Pd3Te4 (space group R-3m, rhombohedral), spin-orbit: if heavy
functional: the Boltzmann equation for a metal (r2SCAN, scaled by Ziman's formula, with PBEsol's spin-orbit correction)
electrical resistivity due to phonon scattering at 77 K in the Ziman approximation, using r2SCAN with any correction for spin-orbit interaction: 5.09 uOhm cm

Hf3NSn (space group Cmcm, orthorhombic), spin-orbit: if heavy
functional: the Boltzmann equation for a metal (r2SCAN, scaled by Ziman's formula, with PBEsol's spin-orbit correction)
electrical resistivity due to phonon scattering at 77 K in the Ziman approximation, using r2SCAN with any correction for spin-orbit interaction: 10.86 uOhm cm

Re4Ta5V (space group P4/mmm, tetragonal), spin-orbit: if heavy
functional: the Boltzmann equation for a metal (r2SCAN, scaled by Ziman's formula, with PBEsol's spin-orbit correction)
electrical resistivity due to phonon scattering at 77 K in the Ziman approximation, using r2SCAN with any correction for spin-orbit interaction: 0.64 uOhm cm

C11b CuHf2, spin-orbit: if heavy
functional: the Boltzmann equation for a metal (r2SCAN, scaled by Ziman's formula, with PBEsol's spin-orbit correction)
electrical resistivity due to phonon scattering at 77 K in the Ziman approximation, using r2SCAN with any correction for spin-orbit interaction: 6.91 uOhm cm

Hf7Os8Sc (space group P4/mmm, tetragonal)
functional: the Boltzmann equation for a metal (r2SCAN, scaled by Ziman's formula, with PBEsol's spin-orbit correction)
electrical resistivity due to phonon scattering at 77 K in the Ziman approximation, using r2SCAN with any correction for spin-orbit interaction: 0.57 uOhm cm

In3Na2ScTe6 (space group R-3m, rhombohedral)
functional: the Boltzmann equation for a metal (r2SCAN, scaled by Ziman's formula, with PBEsol's spin-orbit correction)
electrical resistivity due to phonon scattering at 77 K in the Ziman approximation, using r2SCAN with any correction for spin-orbit interaction: 13.61 uOhm cm

O6ReTc (space group Fm-3m, cubic), spin-orbit: if heavy
functional: the Boltzmann equation for a metal (r2SCAN, scaled by Ziman's formula, with PBEsol's spin-orbit correction)
electrical resistivity due to phonon scattering at 77 K in the Ziman approximation, using r2SCAN with any correction for spin-orbit interaction: 0.51 uOhm cm

Ge4In3Ir3 (space group Im-3m, cubic), spin-orbit: if heavy
functional: the Boltzmann equation for a metal (r2SCAN, scaled by Ziman's formula, with PBEsol's spin-orbit correction)
electrical resistivity due to phonon scattering at 77 K in the Ziman approximation, using r2SCAN with any correction for spin-orbit interaction: 9.17 uOhm cm

Al3C7Hf4Zr (space group P3m1, trigonal)
functional: the Boltzmann equation for a metal (r2SCAN, scaled by Ziman's formula, with PBEsol's spin-orbit correction)
electrical resistivity due to phonon scattering at 77 K in the Ziman approximation, using r2SCAN with any correction for spin-orbit interaction: 2.87 uOhm cm

Au3CsIn6 (space group R-3m, rhombohedral), spin-orbit: if heavy
functional: the Boltzmann equation for a metal (r2SCAN, scaled by Ziman's formula, with PBEsol's spin-orbit correction)
electrical resistivity due to phonon scattering at 77 K in the Ziman approximation, using r2SCAN with any correction for spin-orbit interaction: 5.23 uOhm cm

Pt5Te6 (space group R-3m, rhombohedral), spin-orbit: if heavy
functional: the Boltzmann equation for a metal (r2SCAN, scaled by Ziman's formula, with PBEsol's spin-orbit correction)
electrical resistivity due to phonon scattering at 77 K in the Ziman approximation, using r2SCAN with any correction for spin-orbit interaction: 5.29 uOhm cm

AsIn2Te (space group R-3m, rhombohedral), spin-orbit: if heavy
functional: the Boltzmann equation for a metal (r2SCAN, scaled by Ziman's formula, with PBEsol's spin-orbit correction)
electrical resistivity due to phonon scattering at 77 K in the Ziman approximation, using r2SCAN with any correction for spin-orbit interaction: 2.34 uOhm cm

AcBiInSb (space group P21/m, monoclinic), spin-orbit: if heavy
functional: the Boltzmann equation for a metal (r2SCAN, scaled by Ziman's formula, with PBEsol's spin-orbit correction)
electrical resistivity due to phonon scattering at 77 K in the Ziman approximation, using r2SCAN with any correction for spin-orbit interaction: 13.52 uOhm cm

RbZn2Sb2 (space group P-3m1)
functional: the Boltzmann equation for a metal (r2SCAN, scaled by Ziman's formula, with PBEsol's spin-orbit correction)
electrical resistivity due to phonon scattering at 77 K in the Ziman approximation, using r2SCAN with any correction for spin-orbit interaction: 13.70 uOhm cm

Bi5CsHf3 (space group P6/mmm, hexagonal), spin-orbit: if heavy
functional: the Boltzmann equation for a metal (r2SCAN, scaled by Ziman's formula, with PBEsol's spin-orbit correction)
electrical resistivity due to phonon scattering at 77 K in the Ziman approximation, using r2SCAN with any correction for spin-orbit interaction: 14.46 uOhm cm

IrRh3Sc4 (space group I4/mmm, tetragonal)
functional: the Boltzmann equation for a metal (r2SCAN, scaled by Ziman's formula, with PBEsol's spin-orbit correction)
electrical resistivity due to phonon scattering at 77 K in the Ziman approximation, using r2SCAN with any correction for spin-orbit interaction: 0.97 uOhm cm

PtTe (space group P-3m1, trigonal), spin-orbit: if heavy
functional: the Boltzmann equation for a metal (r2SCAN, scaled by Ziman's formula, with PBEsol's spin-orbit correction)
electrical resistivity due to phonon scattering at 77 K in the Ziman approximation, using r2SCAN with any correction for spin-orbit interaction: 5.98 uOhm cm

LaSbTeY (space group R3m, rhombohedral), spin-orbit: if heavy
functional: the Boltzmann equation for a metal (r2SCAN, scaled by Ziman's formula, with PBEsol's spin-orbit correction)
electrical resistivity due to phonon scattering at 77 K in the Ziman approximation, using r2SCAN with any correction for spin-orbit interaction: 4.27 uOhm cm

C4Ti3W (space group P63/mmc, hexagonal), spin-orbit: if heavy
functional: the Boltzmann equation for a metal (r2SCAN, scaled by Ziman's formula, with PBEsol's spin-orbit correction)
electrical resistivity due to phonon scattering at 77 K in the Ziman approximation, using r2SCAN with any correction for spin-orbit interaction: 2.80 uOhm cm

La2SnTe (space group P4/mmm, tetragonal), spin-orbit: if heavy
functional: the Boltzmann equation for a metal (r2SCAN, scaled by Ziman's formula, with PBEsol's spin-orbit correction)
electrical resistivity due to phonon scattering at 77 K in the Ziman approximation, using r2SCAN with any correction for spin-orbit interaction: 7.33 uOhm cm

AlHf2N MAX phase (space group P63/mmc, hexagonal), spin-orbit: if heavy
functional: the Boltzmann equation for a metal (r2SCAN, scaled by Ziman's formula, with PBEsol's spin-orbit correction)
electrical resistivity due to phonon scattering at 77 K in the Ziman approximation, using r2SCAN with any correction for spin-orbit interaction: 2.46 uOhm cm

AcCd2Ga2 (space group I4/mmm, tetragonal), spin-orbit: if heavy
functional: the Boltzmann equation for a metal (r2SCAN, scaled by Ziman's formula, with PBEsol's spin-orbit correction)
electrical resistivity due to phonon scattering at 77 K in the Ziman approximation, using r2SCAN with any correction for spin-orbit interaction: 2.97 uOhm cm

CuHg3Pd5 (space group I4mm, tetragonal), spin-orbit: if heavy
functional: the Boltzmann equation for a metal (r2SCAN, scaled by Ziman's formula, with PBEsol's spin-orbit correction)
electrical resistivity due to phonon scattering at 77 K in the Ziman approximation, using r2SCAN with any correction for spin-orbit interaction: 0.77 uOhm cm

PSiTcW (space group Pmm2, orthorhombic), spin-orbit: if heavy
functional: the Boltzmann equation for a metal (r2SCAN, scaled by Ziman's formula, with PBEsol's spin-orbit correction)
electrical resistivity due to phonon scattering at 77 K in the Ziman approximation, using r2SCAN with any correction for spin-orbit interaction: 2.86 uOhm cm